With transition-state theory on rev-vdW-DF2//r2SCAN+rVV10, we obtain for the reaction O-H* + SbI3 → O-SbI2* + HI (first ligand exchange) on α-cristobalite SiO2(101) surface with a single-silanol density of 4.9 nm⁻² (slab model with a 1.63 nm² lateral cell) (remark: r2SCAN+rVV10 missed its lab check on barriers; a higher saddle may lie on the way; the products lie above the transition state) a log10 of the rate of crossing the barrier in s⁻¹ (from the gas at 1 Torr, per free site, 100 °C) of -2.6, a log10 of the rate of crossing the barrier in s⁻¹ (from the gas at 1 Torr, per free site, 200 °C) of -2.2, a log10 of the rate of crossing the barrier in s⁻¹ (from the gas at 1 Torr, per free site, 300 °C) of -2.0, a log10 of the rate of crossing the barrier in s⁻¹ (from the gas at 1 Torr, per free site, 400 °C) of -1.8, a log10 of the rate constant of crossing the barrier in s⁻¹ (from the adsorbed state, 100 °C) of 1.9 and a log10 of the rate constant of crossing the barrier in s⁻¹ (from the adsorbed state, 200 °C) of 4.0.